lanthanum fluoride selenide (LaSeF) (P$\bar{6}$m2, No. 187), valence-band holes; r2SCAN + spin-orbit coupling; thermopower at 600 K for a doping level of 1e+18 cm⁻³ 612 uV/K; thermopower at 600 K for a doping level of 1e+19 cm⁻³ 416 uV/K; thermopower at 600 K for a doping level of 1e+20 cm⁻³ 234 uV/K; thermopower at 600 K for a doping level of 1e+21 cm⁻³ 94 uV/K
Ga2 O5 Sr2 (Pbca, No. 61), evaluated at temperature T = 600 K; r2SCAN; upper cut-off frequency enclosing 50% of the integrated spectral thermal conductivity κ(ω) for 100 nm grains 46 1/cm; upper cut-off frequency enclosing 90% of the integrated spectral thermal conductivity κ(ω) for 100 nm grains 181 1/cm
monoclinic potassium chromium trifluoride; r2SCAN+U; root-mean-square displacement of K along one axis at 0 K 0.065 Å; root-mean-square displacement of Cr along one axis at 0 K 0.044 Å; root-mean-square displacement of F along one axis at 0 K 0.075 Å
lithium gadolinium tetraphosphate (LiGdP$_4$O$_{12}$) (C2/c, No. 15), evaluated at temperature T = 600 K; r2SCAN; upper cut-off frequency enclosing 50% of the integrated spectral thermal conductivity κ(ω) for 100 nm grains 62 1/cm; upper cut-off frequency enclosing 90% of the integrated spectral thermal conductivity κ(ω) for 100 nm grains 574 1/cm
O5 Ta1 V1 (Pnma, No. 62), conduction electrons; HSE06 + spin-orbit coupling; peak thermoelectric power factor per relaxation time at 300 K 4.7 ×10¹⁰ W/(m K² s); peak thermoelectric power factor per relaxation time at 600 K 13 ×10¹⁰ W/(m K² s); peak thermoelectric power factor per relaxation time at 900 K 21 ×10¹⁰ W/(m K² s)
Ga1 N1 Ti2 (P6$_3$/mmc, No. 194); r2SCAN; maximum phonon frequency 615 1/cm; phonon band centre 316 1/cm; Debye temperature Θ$_D$ based on the mean phonon frequency ⟨ω⟩ 607 K; largest gap in the phonon spectrum 157 1/cm; zero-point vibrational energy (ZPVE) 58.8 meV/atom; specific heat at constant volume at 298 K 0.449 J/(g K)
Ca4 Mg1 Te5 (R$\bar{3}$m, No. 166); r2SCAN and r2SCAN+rVV10; static dielectric constant 12.9
C$_6$H$_4$Cu$_2$N$_2$S$_2$ (Ama2, No. 40); r2SCAN+rVV10 and r2SCAN; Raman shift of the strongest line 2137 1/cm; % of total integrated Raman intensity in the dominant peak 20; Raman efficiency (strongest line) 1100 ×10⁻⁹ per cm per sr; combined scattering efficiency of all Raman-active modes 5600 ×10⁻⁹ per cm per sr; ⟨ε$_∞$⟩ 4.42
Ga1 Ge1 Hf4 (I422, No. 97); r2SCAN; Drude plasma energy 3.6 eV; ⟨v_F²⟩^(1/2) 0.40 ×10⁶ m/s; ħω_ln 14 meV; α²F(ω)/ω-weighted RMS phonon energy 16 meV; product λ⟨ω²⟩ of electron-phonon coupling strength and mean-square phonon energy 85 meV²; λ-weighted median phonon energy 13 meV
Ba1 Cd1 S2 (Pnma, No. 62); r2SCAN+rVV10; maximum phonon frequency 319 1/cm; highest long-wavelength LO phonon frequency ω$_{LO}$ 319 1/cm; phonon band centre 148 1/cm; Debye temperature Θ$_D$ based on the mean phonon frequency ⟨ω⟩ 284 K; largest gap in the phonon spectrum 0 1/cm; zero-point vibrational energy (ZPVE) 27.5 meV/atom
O8 Sr2 V3 (C2/m, No. 12); r2SCAN+U; net magnetization 0.23 μB/atom
chalcopyrite LiInSe2 (I-42d), electrons; r2SCAN + spin-orbit coupling; peak thermoelectric power factor per relaxation time at 300 K 2.0 ×10¹⁰ W/(m K² s); peak thermoelectric power factor per relaxation time at 600 K 5.3 ×10¹⁰ W/(m K² s); peak thermoelectric power factor per relaxation time at 900 K 9.2 ×10¹⁰ W/(m K² s)
Cr1 Mn5 O12 (C2/m, No. 12), evaluated at temperature T = 300 K; r2SCAN+U+rVV10; median velocity of phonons carrying heat along the best-conducting direction 4.5 km s⁻¹; τ$_{median}$ of heat carriers along the axis of largest κ 10 ps
As3 Cd2 P1 Si2 (C2, No. 5), evaluated at temperature T = 300 K; r2SCAN; a-axis κ$_{ph}$ within one 100 nm crystallite 2.6 W/(m K); intragrain lattice thermal conductivity along b for a grain size of 100 nm 3.0 W/(m K); κ$_L$ along c in a single 100 nm grain 3.0 W/(m K)
As1 La1 O2 Ti1 (Cmcm, No. 63); r2SCAN + spin-orbit coupling (remark: The undoped crystal's own electrons and holes change the coefficient by 10 μV/K or more up to 10¹⁹ per cm³ at 300 K, up to 10²⁰ at 600 K and up to 10²⁰ at 900 K, and the second set's often at heavier doping and lower temperature too. Those values, of which some even have their sign reversed, hang on the overlap, and on giving electrons and holes the same relaxation time. r2SCAN can close a real gap. HSE06 gives these bands a gap of 0.04 eV); σ$_c$/τ (undoped, 300 K) 14 ×10¹⁸ per Ω m s; σ$_c$/τ (undoped, 600 K) 22 ×10¹⁸ per Ω m s; σ$_c$/τ (undoped, 900 K) 31 ×10¹⁸ per Ω m s
Rb3KTl2Cl6 (C2/m); r2SCAN+rVV10; rms displacement u$_{rms}$ of Tl along [100] at T = 298 K 0.185 Å; square root of the b-axis mean-square displacement of Tl at 298 K 0.188 Å; √⟨u_c²⟩ of Tl at 298 K 0.182 Å; rms displacement u$_{rms}$ of Cl along [100] at T = 298 K 0.188 Å; square root of the b-axis mean-square displacement of Cl at 298 K 0.190 Å; √⟨u_c²⟩ of Cl at 298 K 0.186 Å
InSb3Se6 (P21/m); r2SCAN+rVV10 (remark: without LO-TO splitting); highest phonon wavenumber at q = 0 (without LO–TO splitting) 227 1/cm
NaNbSe2 (P63/mmc), at 600 K; r2SCAN; upper cut-off frequency enclosing 50% of the integrated spectral thermal conductivity κ(ω) for 100 nm grains 99 1/cm; upper cut-off frequency enclosing 90% of the integrated spectral thermal conductivity κ(ω) for 100 nm grains 171 1/cm
Ag2 Ba1 F2 Sr1 Te2 (P4mm, No. 99); r2SCAN; avg. on-site spring constant k of Ag 32 N/m; avg. on-site spring constant k of Ba 89 N/m; avg. on-site spring constant k of Sr 69 N/m; avg. on-site spring constant k of Te 82 N/m; avg. on-site spring constant k of F 54 N/m
EuCdB5O10 (P21/c), at 600 K; r2SCAN; heat-carrier mean free path (median) 15 nm; median velocity of the phonons responsible for heat conduction 2.8 km s⁻¹; κ-weighted median phonon relaxation time 4.5 ps
Al1 Bi1 Cu2 Se4 (I$\bar{4}$2m, No. 121), valence-band holes; r2SCAN + spin-orbit coupling (remark: The undoped crystal's own electrons and holes change the coefficient by 10 μV/K or more up to 10¹⁹ per cm³ at 300 K, up to 10²⁰ at 600 K and up to 10²⁰ at 900 K, and the second set's often at heavier doping and lower temperature too. Those values hang on the gap, and on giving electrons and holes the same relaxation time. r2SCAN usually makes a gap too narrow. HSE06 gives these bands a gap of 0.38 eV); thermopower at 600 K for a doping level of 1e+18 cm⁻³ 66 uV/K; thermopower at 600 K for a doping level of 1e+19 cm⁻³ 95 uV/K; thermopower at 600 K for a doping level of 1e+20 cm⁻³ 220 uV/K; thermopower at 600 K for a doping level of 1e+21 cm⁻³ 114 uV/K
NiV3O8 (P1); r2SCAN+U; vib. free energy (50 K) 74 meV/atom; vib. free energy (100 K) 73 meV/atom; vib. free energy (200 K) 66 meV/atom; vib. free energy (298 K) 52 meV/atom; vib. free energy (600 K) -25 meV/atom; vib. free energy (1000 K) -182 meV/atom
V-phase Sc$_2$AlSi$_2$; r2SCAN; energy below which phonons contribute half of the electrical resistivity at 77 K 22 meV
Al1 Cu1 Mg2 Se4 (I$\bar{4}$2m, No. 121), valence-band holes; r2SCAN + spin-orbit coupling; thermopower at 600 K for a doping level of 1e+18 cm⁻³ 818 uV/K; thermopower at 600 K for a doping level of 1e+19 cm⁻³ 620 uV/K; thermopower at 600 K for a doping level of 1e+20 cm⁻³ 423 uV/K; thermopower at 600 K for a doping level of 1e+21 cm⁻³ 235 uV/K
RbGdO2 (R-3m), at 600 K; r2SCAN; cubic anharmonicity of the forces at classical thermal amplitudes as a percentage of the harmonic term 25; percentage contribution of four-phonon processes to the scattering of heat-carrying phonons 22; coherences' conductivity κ$_C$ as a percentage of total lattice thermal conductivity 7
Rh1 Si1 Te1 (P2$_1$/c, No. 14); r2SCAN + spin-orbit coupling (remark: The undoped crystal's own electrons and holes change the coefficient by 10 μV/K or more up to 10¹⁸ per cm³ at 600 K and up to 10¹⁹ at 900 K, and the second set's often at heavier doping and lower temperature too. Those values hang on the gap, and on giving electrons and holes the same relaxation time. r2SCAN usually makes a gap too narrow. HSE06 gives these bands a gap of 0.95 eV); intrinsic carrier concentration at 300 K 8.6e+13 cm⁻³; intrinsic carrier concentration at 600 K 1.7e+17 cm⁻³; intrinsic carrier concentration at 900 K 3.6e+18 cm⁻³
Cl6 Cs2 Hg1 Pd1 (I4/mmm, No. 139), valence-band holes; HSE06 + spin-orbit coupling; peak thermoelectric power factor per relaxation time at 300 K 9.0 ×10¹⁰ W/(m K² s); peak thermoelectric power factor per relaxation time at 600 K 21 ×10¹⁰ W/(m K² s); peak thermoelectric power factor per relaxation time at 900 K 31 ×10¹⁰ W/(m K² s)
Er3 La1 S6 (P2$_1$/m, No. 11); r2SCAN; root-mean-square displacement of La along one axis at 0 K 0.035 Å; root-mean-square displacement of Er along one axis at 0 K 0.034 Å; root-mean-square displacement of S along one axis at 0 K 0.050 Å
L21 ScNi$_2$Al; r2SCAN; dν/dP of the highest-wavenumber mode 3.4 cm-1/GPa; Grüneisen constant of the highest-frequency vibration 1.55; minimum mode Grüneisen parameter for frequencies at or above 50 cm-1 1.55; bulk modulus B 144 GPa
La1 N4 Sr2 Ta1 (Pmn2$_1$, No. 31), evaluated at temperature T = 600 K; r2SCAN; a-axis κ$_{ph}$ within one 100 nm crystallite 2.9 W/(m K); intragrain lattice thermal conductivity along b for a grain size of 100 nm 1.9 W/(m K); κ$_L$ along c in a single 100 nm grain 3.6 W/(m K)
wurtzite indium nitride (P6$_3$mc, No. 186), valence-band holes; r2SCAN + spin-orbit coupling (remark: The undoped crystal's own electrons and holes change the coefficient by 10 μV/K or more up to 10¹⁹ per cm³ at 300 K, up to 10²⁰ at 600 K and up to 10²⁰ at 900 K, and the second set's often at heavier doping and lower temperature too. Those values, of which some even have their sign reversed, hang on the gap, and on giving electrons and holes the same relaxation time. r2SCAN usually makes a gap too narrow. HSE06 gives these bands a gap of 0.68 eV); thermopower at 300 K for a doping level of 1e+18 cm⁻³ -78 uV/K; thermopower at 300 K for a doping level of 1e+19 cm⁻³ 275 uV/K; thermopower at 300 K for a doping level of 1e+20 cm⁻³ 229 uV/K; thermopower at 300 K for a doping level of 1e+21 cm⁻³ 80 uV/K
Nd1 Rb1 Se2 (R$\bar{3}$m, No. 166); r2SCAN and r2SCAN+rVV10; static dielectric constant 12.1